1. TiBa$_4$P$_4$ (P$\bar{4}$3n), share: 13: r2SCAN0 with 13% exact exchange E$_g$ (r2SCAN0, 13% HF exchange) 1.94 eV